SevenNet-0 (machine-learned potential) gives CrVCN [R3m] (remark: without LO-TO splitting) a highest Γ-point phonon frequency of 635 cm-1.

PBE predicts that FeCoPtNi [P2/m] has a density of states within about 0.2 eV of the Fermi energy of 0.848 states/eV per atom, an average Fermi velocity of 3.242 10⁵ m/s, a degree of spin polarisation around EF of -55.73 % and a maximum local spin moment of 2.903 μ_B.